DFT (r2SCAN) run on K₂OsO₂Br₃Cl [No. 42] (remark: doubtful: the cell and its end members may not have kept one structure) finished: excess enthalpy over a mechanical mixture of I4/mmm K₂OsO₂Cl₄ and I4/mmm K₂OsO₂Br₄ = 2.876 meV per atom
hybrid DFT (HSE06) run on K2OsO2BrCl3 [Fmm2] (remark: doubtful: the cell and its end members may not have kept one structure) finished: excess enthalpy over a mechanical mixture of I4/mmm K₂OsO₂Cl₄ and I4/mmm K₂OsO₂Br₄ = 2.460 meV per atom